Calculated properties

| Compound | Space group | Case | Theory | Remark | Result |
|---|---|---|---|---|---|
| MnFeGa | I4mm, #107 | - | r2SCAN meta-GGA | doubtful: it relaxed to a cell whose proportions differ from the given one's by over 8% | density of states within about 0.2 eV of the Fermi energy 0.337 states/eV per atom; average v_F 5.904 10⁵ m/s; spin polarization near the Fermi level 5.07 %; G_H 62.95 GPa; Young's modulus (Voigt–Reuss–Hill average) 160.5 GPa; elastic tensor component C11 269.9 GPa |
| L10 NiFe | P4/mmm | Pd substituting for Fe, 25% Pd | MN15-L | - | density of states within about 0.4 eV of the Fermi energy 0.578 states/eV per atom; spin polarization near the Fermi level -58.72 %; net magnetic moment of the simulation cell (spin only) 12.55 μB; largest atomic spin magnetic moment 3.242 μB |
| Ti5Al2C3 MAX phase | - | Sb_Ti (site 3 of 3), 1-in-20 replacement | r2SCAN+SOC | - | density of states within about 0.4 eV of the Fermi energy 0.351 states/eV per atom |
| Ta3TiC2Sn2 | P3m1, #156 | Ta_i^{0}, 32 atoms per supercell | r2SCAN meta-GGA | - | density of states within about 0.4 eV of the Fermi energy 0.482 states/eV per atom |